Within r2SCAN+rVV10, the (1 0 0) C17H9Cl2NO3Pb surface in P-1, No. 2 (top layer H, then Cl) is found to have a surface energy γ of 0.17 J m-2.
the (0 0 1) BaAu2Sb2 surface in P21/m, No. 11 (top layer half a plane of Sb, then Au) was studied in r2SCAN+rVV10, where its surface energy γ equals 0.86 J m-2.
Within r2SCAN, the (0 1 0) Y3MgRuIr2Zn2 surface in Amm2, No. 38 (top layer Y, then Ir) is found to have a surface energy γ of 1.53 J m-2.
the (1 0 0) Ta3B2 surface in P4/mbm, No. 127 (top layer Ta, then B) was studied in r2SCAN, where its surface energy γ equals 3.55 J m-2.
When FeO(OH) (lepidocrocite (γ), Cmcm) is measured, the mean surface energy is 0.62 J/m² (surface enthalpy, unhydrated surface). Within r2SCAN+U, the (0 0 1) alpha-iron(III) oxyhydroxide surface (top layer H, then half a plane of O, half a plane of O and Fe) is found to have a surface energy γ of 1.17 J m-2.
the (0 0 1) ErCu2Si2 surface in I4/mmm, No. 139 (top layer half a plane of Er, then Si) was studied in r2SCAN, where its surface energy γ equals 2.00 J m-2.
The (010) surface of BaHf2F11 in Ibam (ending in F over 2 F) was studied in r2SCAN, where its surface energy γ equals 0.29 J m-2.
the (1 1 0) Ga2VMoO6 surface in C2/c, No. 15 (top layer O, then V) was studied in r2SCAN+U, where its surface energy γ equals 1.13 J m-2.